Crystal	Space group	Theory	net spin moment [μB per atom]
BaO7Re2	C2/c, monoclinic	r2SCAN meta-GGA	0.00
chalcopyrite MgSnAs2	I-42d	r²SCAN+rVV10	0.00
INTh	Pmmn, orthorhombic	vdW-DF-cx	0.00
B2La3	R-3, rhombohedral	r2SCAN meta-GGA	0.00